{"compound": "NaAgMnTe2", "space_group": "P3m1", "method": "r2SCAN+rVV10", "shear modulus [GPa]": 13.8, "Young's modulus [GPa]": 36.1, "Poisson ratio": 0.31, "density [g/cm³]": 5.44, "hydrostatic bulk modulus [GPa]": 31.5, "universal anisotropy index": 0.30}
{"compound": "LaRhAuAl2", "space_group": "P4/nmm", "method": "r²SCAN", "shear modulus [GPa]": 46.6, "Young's modulus [GPa]": 122, "Poisson ratio": 0.31, "density [g/cm³]": 8.28, "hydrostatic bulk modulus [GPa]": 109, "universal anisotropy index": 0.11}
{"compound": "Sr3Ca2Si2N6", "space_group": "#15", "method": "r²SCAN", "shear modulus [GPa]": 49.8, "Young's modulus [GPa]": 128, "Poisson ratio": 0.28, "density [g/cm³]": 3.96, "hydrostatic bulk modulus [GPa]": 95.1, "universal anisotropy index": 0.47}
{"compound": "CsWSbO6", "space_group": "#46", "method": "r²SCAN", "shear modulus [GPa]": 80.2, "Young's modulus [GPa]": 197, "Poisson ratio": 0.23, "density [g/cm³]": 6.45, "hydrostatic bulk modulus [GPa]": 120, "universal anisotropy index": 0.30}